* Cu(100), with half a layer of Cl in fourfold hollows (c(2×2)), butanethiol adsorbed, A = 1.01 nm² per cell: RPBE//r2SCAN+rVV10 (remark: not checked against measurements) molecular E_ads, negative for exothermic adsorption 0.29 eV
* clean W(110), dicarbonyl(cyclopentadienyl)(ethyl)ruthenium adsorbed, A = 1.13 nm² per cell: optB88-vdW//r2SCAN+rVV10 (remark: not checked against measurements) molecular E_ads, negative for exothermic adsorption -3.64 eV
* TiN(100) (clean surface), bis(ethylcyclopentadienyl)ruthenium adsorbed on a full inhibitor layer of trimethoxy(phenyl)silane (bound by SiPh(OMe)3 → SiC8H11O2* + CH3O*; 1.1 per nm²), A = 1.78 nm² per cell: optB88-vdW//r2SCAN+rVV10 (remark: not checked against measurements) molecular E_ads, negative for exothermic adsorption -1.18 eV
* amorphous SiO2 with 4.1 OH per nm², methoxo(methyl)bis(methylcyclopentadienyl)hafnium adsorbed on a full inhibitor layer of (dimethylamino)trimethylsilane (bound by SiMe3(NMe2) + H* → SiC3H9* + C2H7N; 2.8 per nm²), less one molecule per cell,, 1.45 nm² cell: rev-vdW-DF2//r2SCAN+rVV10 (remark: not checked against measurements; one patch of a glass that a learned potential made; the slab has a lower form) molecular E_ads, negative for exothermic adsorption -0.86 eV
* clean Ru(0001), tetrakis(tert-butoxo)hafnium adsorbed on a full inhibitor layer of butylphosphonic acid (bound by BuPO3H2 → PC4H10O3* + ½ H2; 5.7 per nm²), A = 1.57 nm² per cell: r2SCAN+rVV10 (remark: not checked against measurements; the reference layer relaxed to a lower form) molecular E_ads, negative for exothermic adsorption -0.78 eV
* amorphous Al2O3 with 7.2 OH per nm², MoCl5 adsorbed on a full inhibitor layer of ethanol (bound by EtOH + OH* → C2H5O* + H2O; 5.4 per nm²), 1.11 nm² cell: HSE06-D3(BJ)//r2SCAN+rVV10 (remark: not checked against measurements; one patch of a glass that a learned potential made; the slab has a lower form) molecular E_ads, negative for exothermic adsorption -0.99 eV
* amorphous HfO2 with 6.7×10¹⁴ OH/cm², H2 adsorbed on a full inhibitor layer of trimethoxy(propyl)silane (bound by Si(nPr)(OMe)3 + H* → SiC5H13O2* + CH4O; 2.5 per nm²), A = 1.19 nm² per cell: HSE06-D3(BJ)//r2SCAN+rVV10 (remark: r2SCAN+rVV10 missed its lab check on layers' densities and losses; one patch of a glass that a learned potential made; the reference surface relaxed to a lower form) molecular E_ads, negative for exothermic adsorption -0.06 eV
* amorphous Si3N4 with 4.3 NH2 and 4.3 NH per nm², 1,3-diisopropylimidazol-2-ylidene adsorbed, 2.33 nm² cell: rev-vdW-DF2//r2SCAN+rVV10 (remark: not checked against measurements; one patch of a glass that a learned potential made; the slab has a lower form) molecular E_ads, negative for exothermic adsorption -1.04 eV